potassium copper nickel fluoride K₂CuNiF₆ (space group I4/mmm, #139), point defect Pb_Cu, sublattice concentration 1/4 by TM (remark: doubtful: the moment doesn't fit the electron count, so bands are partly filled on this k-mesh) -> total magnetic moment per cell 10.12 Bohr magnetons, maximum atom-resolved spin moment 1.717 Bohr magnetons
O₂Si (space group Ibam, #72), point defect Ir_Si (site 1 of 2), Ir doping level: 16.7% by BEEF-vdW -> total magnetic moment per cell 1 Bohr magnetons, maximum atom-resolved spin moment 0.615 Bohr magnetons
Hf-Ni-Mn compound HfNi₇Mn₈ (space group Cmmm, #65), middle pair by DFT-r2SCAN -> total magnetic moment per cell 69.72 Bohr magnetons, maximum atom-resolved spin moment 3.851 Bohr magnetons
thallium palladium bromide Tl₂PdBr₄ (space group P4/mmm, #123), neutral point defect Br_Tl, periodic cell with 28 atoms by BLYP (remark: doubtful: the moment doesn't fit the electron count, so bands are partly filled on this k-mesh) -> total magnetic moment per cell 1.567 Bohr magnetons, maximum atom-resolved spin moment 0.531 Bohr magnetons